With LDA, we obtain for the hafnium zirconium nitride HfZr$_{2}$N$_{4}$ (Cm) a calculated energy band gap of 0.87 eV. With EAM (force field), we obtain for intermetallic CoNiAgAl (Pmm2) a bulk modulus B of 114 GPa. Calculations on Y4InZn (P4/mmm) with PBEsol (remark: without LO-TO splitting) yield a highest-frequency Γ mode without LO–TO splitting of 150 1/cm. With LDA, we obtain for Ti3Pd (Pm-3n) an atomic volume of 15.1 Å^3/atom. With PBEsol, we obtain for Ru$_{6}$GeSi$_{2}$ (P$\bar{6}$2m) a volumetric mass density of 10.03 g/cm^3, an average nearest-neighbor distance of 2.373 angstrom, a lattice parameter a of 6.064 angstrom, a c lattice constant of 3.822 angstrom and a mean first-shell distance at the Ru site of 2.648 angstrom. With LDA, we obtain for PdIn2 (I4/mcm) (remark: doubtful) a DOS near E$_{F}$ (about ±0.2 eV) of 0.373 states/eV per atom. Calculations on TiZnBi (I4/mmm) (+1.8% shear strain between [110] and [001]) with r2SCAN (remark: without LO-TO splitting) yield a highest-frequency Γ mode without LO–TO splitting of 262 1/cm. With PBEsol, we obtain for MoNb$_{4}$CN$_{4}$ (P3m1) an atomic volume of 10.6 Å^3/atom. Calculations on intermetallic PtNiRu$_{2}$ (P4/mmm) with r2SCAN yield a calculated energy band gap of 0.00 eV. With r2SCAN+D3(BJ), we obtain for SnGe$_{7}$As$_{8}$Se$_{8}$ (P2) a volumetric mass density of 4.914 g/cm^3, an average nearest-neighbor distance of 2.403 angstrom, a lattice parameter a of 5.151 angstrom, a unit cell dimension b of 11.93 angstrom, a c lattice constant of 10.22 angstrom and a lattice parameter β (conventional cell) of 90.03 °. Calculations on MgPt2In (I4/mmm) with LDA yield an atomic volume of 15.9 Å^3/atom. Calculations on the lanthanum yttrium scandium antimonide LaY$_{3}$Sc$_{4}$Sb$_{4}$ (I4mm) with rSCAN (remark: doubtful: it includes the strain energy of another functional's geometry) yield a mixing energy relative to YScSb and LaScSb in the P4/nmm structure of 14.58 meV atom⁻¹. With r2SCANh, we obtain for ordered Mg$_{0.375}$Zn$_{0.625}$S (P3m1) a calculated direct gap E$_{g}$,dir of 3.555 eV. Calculations on Ti3Ta3Si4 (Amm2) with PBEsol yield a DOS near E$_{F}$ (about ±0.2 eV) of 0.336 states/eV per atom, a VRH shear modulus G of 121.5 GPa, a Young's modulus E in the Hill approximation of 300.4 GPa, a VRH Poisson's ratio of 0.236, a polycrystalline longitudinal sound velocity of 6.319 km s⁻¹ and a v$_{t}$ (polycrystal) of 3.716 km s⁻¹. Calculations on intermetallic Zr$_{2}$AuAg (Cmmm) with HSE06 (remark: doubtful: it relaxed to a cell whose proportions differ from the given one's by over 8%) yield an E$_{form}$ of -0.21 eV/atom. Calculations on Rb4HI3 (Pm-3m) with LDA yield an electron band mass of 0.54 m₀.